Calculated properties

## manganese iridium silicide MnIrSi<sub>2</sub> [C2/m]
HSE06 results
mean atomic volume: 11.7 Å³/atom

## tin telluride Sn<sub>4</sub>Te<sub>5</sub> [P-3m1], S dopant on a Te site (site 1 of 3), 5% S
LDA results
DOS near E<sub>F</sub> (about ±0.4 eV): 0.492 states/eV per atom

## Al<sub>4</sub>InP<sub>3</sub>Sb<sub>2</sub> [R3m]
PBEsol results
polycrystalline shear wave velocity: 3.017 km s⁻¹
Debye characteristic temperature from elastic data: 343.6 K

## V-Cr compound V<sub>3</sub>Cr<sub>5</sub> [Cmmm]
r2SCAN results
DOS near E<sub>F</sub> (about ±0.4 eV): 0.757 states/eV per atom

## barium indate [C2/m], (001) surface, 5.9 Å film
SCAN+rVV10 results
remark: doubtful: it includes the strain energy of another functional's geometry
surface energy γ: 1.34 J/m²

## SrPt2CuGa [I-4m2]
HSE06 results
DOS near E<sub>F</sub> (about ±0.4 eV): 0.323 states/eV per atom

## Y2ScGaN4 [C2/m], (010) surface, 8.1 Å film
r2SCAN+D3(BJ) results
CBM depth below vacuum: 2.38 eV

## manganese tin sulfide Mn<sub>2</sub>SnS<sub>4</sub> [Cmmm], N dopant on a S site (5-fold site), 1 in 16
HSE06 results
remark: doubtful
total spin moment m<sub>s</sub> of the cell: 0.250 μ_B
largest local magnetic moment (spin contribution): 4.451 μ_B

## lanthanum iridium gallium arsenide La<sub>2</sub>Ir<sub>4</sub>GaAs<sub>3</sub> [P-4m2], neutral Ir monovacancy (site 3 of 3), 30-atom cell
HSE06 results
DOS near E<sub>F</sub> (about ±0.4 eV): 0.375 states/eV per atom

## CoTeI [Pmmn], atomically thin sheet, 1 layer
r2SCAN+rVV10 results
work function Φ: 5.27 eV

## Ta-Co compound Ta<sub>2</sub>Co [I4/mcm], Ni dopant on a Ta site, 1 in 16
r2SCAN results
unit-cell parameter a: 6.047 Å
lattice constant c: 4.940 Å
⟨d<sub>NN</sub>⟩ (dopant site, 15-fold coordination): 2.931 Å
volume change per atom: -1.602 %

## ferroelectric lithium niobate [R3c], Sb dopant on a Li site, 1 in 8
LDA results
remark: doubtful
total spin moment m<sub>s</sub> of the cell: 0.003 μ_B

## Cu<sub>2</sub>CaSb<sub>2</sub>O<sub>4</sub>Se<sub>2</sub> [P-1], As dopant on a Se site, 1 in 8
rVV10 results
DOS near E<sub>F</sub> (about ±0.4 eV): 0.416 states/eV per atom

## calcium iron nitride Ca<sub>2</sub>FeN<sub>2</sub> [C2/m], (001) surface, 16.9 Å film
PBEsol results
remark: not the ground state
CBM depth below vacuum: 1.69 eV

## strontium aluminum oxide Sr<sub>2</sub>Al<sub>2</sub>O<sub>5</sub> [Ima2]
HSE06+BSE results
BSE refractive index at 589 nm: 1.893

## FrCdI3 [C2/m]
PBEsol results
directional harmonic mean hole mass ⟨1/m<sub>h</sub>*⟩⁻¹: 0.770 mₑ
VRH shear modulus G: 3.12 GPa
Hill-averaged Young's modulus: 8.15 GPa
Poisson's ratio (Voigt–Reuss–Hill average): 0.307
longitudinal sound velocity v<sub>l</sub> (polycrystalline): 1.480 km s⁻¹